Calculated properties

ordered LaP0.2Sb0.8 (I4/mmm) was studied in LDA, where its density of states within about 0.4 eV of the Fermi energy equals 0.194 states/eV per atom.
Within MS-PBEl, a neutral Al-on-Ni antisite (site 1 of 3) in CoNi3Cu2Al6 (Amm2) (24-atom supercell) is found to have a density of states within about 0.4 eV of the Fermi energy of 0.268 states/eV per atom, a spin polarization near the Fermi level of -8.25 %, a net spin magnetisation per cell of 1.434 μB and a largest single-site spin moment (m_max) of 0.841 μB.